## Ti6Ni7Ga16 (Fm-3m, No. 225), species: N2
r2SCAN results
energy given off on taking up N2: 6.99 eV per molecule
mass that the first step takes up as N2: 1.1 %